Simulation summary

* tetragonal BiLaO₂Cl₂ [#99]: DFT-PBEsol G_Hill 33.43 GPa, polycrystalline Young's modulus (Hill) 87.23 GPa, elastic constant C11 139.3 GPa, elastic constant C12 60.39 GPa, elastic constant C13 50.64 GPa
* orthorhombic Ni₂Co₂FeMn₃ [#21]: MEAM (force field) G_Hill 61.29 GPa, polycrystalline Young's modulus (Hill) 164.2 GPa, highest zone-center phonon frequency of the computed cell 279.4 cm-1, excess enthalpy over a mechanical mixture of I-4m2 Mn₂CoNi and I-4m2 Fe₂CoNi -4.148 meV atom⁻¹, ν_VRH 0.340, polycrystalline longitudinal sound velocity 5.552 km/s
* monoclinic Hg₂Cd₄S₃Te₂Se [#8]: Stillinger-Weber (force field) G_Hill 25.34 GPa, polycrystalline Young's modulus (Hill) 65.67 GPa, highest zone-center phonon frequency of the computed cell 349.0 cm-1, excess enthalpy over a mechanical mixture of Cm Cd₄Hg₂S₃Te₃ and Cm Cd₄Hg₂S₃Se₃ 9.351 meV atom⁻¹, ν_VRH 0.296, polycrystalline longitudinal sound velocity 3.727 km/s
* orthorhombic ordered In₀.₈Al₀.₂P₀.₂As₀.₈ [#44]: DFT-PBEsol G_Hill 29.88 GPa, polycrystalline Young's modulus (Hill) 77.05 GPa, ν_VRH 0.289, HV (empirical estimate) 4.513 GPa, polycrystalline longitudinal sound velocity 4.431 km/s